DFT results

stannite-type copper zinc germanium sulfide, +1% strain applied along the [001] axis / DFT-r2SCAN / cell volume per atom 18.6 A^3/atom
CaO10Si4Sr (No. 1) / DFT-HSE06 / calculated minimum vertical band gap 7.082 eV
Pb2GeO4 (lead orthogermanate) (No. 139) / DFT-PBEsol / cell volume per atom 13.5 A^3/atom
Ga2SSeTe (No. 9) / LAK / conduction-band effective mass 0.43 m0